Simulation summary

tetragonal polymorph of HfO2 (P42/nmc) with titanium replacing 12.5% of the host cations, +2% biaxial strain relative to the polar phase's (001) plane, lowest-energy orientation for this phase, one Hf28Ti4O64 SQS cell by DFT (LDA) (remark: the same calculation in r2SCAN+rVV10 missed its lab check; the tetragonal cell is distorted, and is tetragonal only on average) -> mean static permittivity (at fixed strain) 32.0, static permittivity normal to the film (at fixed strain, with its fourfold axis in the film's plane) 37.3, lowest principal static permittivity (at fixed strain) 19.3, middle principal static permittivity (at fixed strain) 37.3, highest principal static permittivity (at fixed strain) 39.3
Ruddlesden-Popper phase Sr5Ti4O13, (001) film at -1% biaxial strain, space group Ccce, the ideal Ruddlesden-Popper cell's axes a ≤ b, single domain at 0 K and fixed strain by DFT-PBEsol (remark: the same calculation in r2SCAN+rVV10 missed its lab check) -> mean static permittivity 159, static permittivity normal to the film 61.9, static permittivity along a 208, static permittivity along b 208, static permittivity along c 61.9
monoclinic P21/c HfO2 with 6.25% Sc substitution on the cation sublattice and, on the O sublattice, 1.56% charge-compensating plus 3.12% uncompensated vacancies, fully relaxed, single Hf30Sc2O61 SQS by DFT (LDA) (remark: not checked against measurements) -> mean static permittivity (at fixed strain) 17.7, mean optical permittivity 5.46, lowest principal static permittivity (at fixed strain) 14.8, middle principal static permittivity (at fixed strain) 18.2, highest principal static permittivity (at fixed strain) 20.0
monoclinic Hf0.5Zr0.5O2, space group P21/c, with C substituted on 6.25% of the cation sublattice, fully relaxed, single Hf15Zr15C2O64 SQS by DFT-r2SCAN -> mean static permittivity (at fixed strain) 17.7, lowest principal static permittivity (at fixed strain) 15.5, middle principal static permittivity (at fixed strain) 18.4, highest principal static permittivity (at fixed strain) 19.1
Mg-doped tetragonal (P42/nmc) Hf0.5Zr0.5O2 with Mg on 3.12% of cation sites and compensating vacancies on 1.56% of O sites, 0% biaxial strain relative to the polar phase's (111) plane, lowest-energy orientation for this phase, one Zr16Hf15MgO63 SQS cell by DFT-r2SCAN (remark: the same calculation in r2SCAN+rVV10 missed its lab check) -> mean static permittivity (at fixed strain) 66.4, static permittivity normal to the film (at fixed strain, with its fourfold axis at about 55° to the film's normal) 77.2, lowest principal static permittivity (at fixed strain) 19.1, middle principal static permittivity (at fixed strain) 75.3, highest principal static permittivity (at fixed strain) 104.8
Sb-doped tetragonal (P42/nmc) ZrO2 with Sb on 18.8% of cation sites and compensating vacancies on 4.69% of O sites, fully relaxed, single Zr26Sb6O61 SQS by r2SCAN+rVV10 (remark: this method missed its lab check; the tetragonal cell is distorted, and is tetragonal only on average) -> mean static permittivity (at fixed strain) 33.2, lowest principal static permittivity (at fixed strain) 24.4, middle principal static permittivity (at fixed strain) 34.4, highest principal static permittivity (at fixed strain) 40.9
Ba-doped monoclinic ZrO2 (P21/c) with Ba on 3.12% of cation sites and charge-compensating vacancies on 1.56% of O sites, -2% biaxial strain relative to the polar phase's (001) plane, lowest-energy orientation for this phase, one Zr31BaO63 SQS cell by r2SCAN+rVV10 (remark: not checked against measurements) -> mean static permittivity (at fixed strain) 19.2, static permittivity normal to the film (at fixed strain, with its long axis along the film's normal and its twofold axis in the film's plane) 16.7, mean optical permittivity 4.91, lowest principal static permittivity (at fixed strain) 16.3, middle principal static permittivity (at fixed strain) 20.3, highest principal static permittivity (at fixed strain) 20.9
polar orthorhombic (Pca21) Hf0.5Zr0.5O2 with Mg on 6.25% of the cation sites and compensating vacancies on 3.12% of the O sites, (001) film at -2% biaxial strain, one quasi-random Hf15Zr15Mg2O62 cell by DFT-PBEsol (remark: not checked against measurements) -> mean static permittivity (at fixed strain) 24.4, static permittivity normal to the film (at fixed strain) 29.1, mean optical permittivity 5.18, static permittivity along the long axis a (at fixed strain) 20.2, static permittivity along b (at fixed strain) 24.0, static permittivity along the polar axis c (at fixed strain) 29.1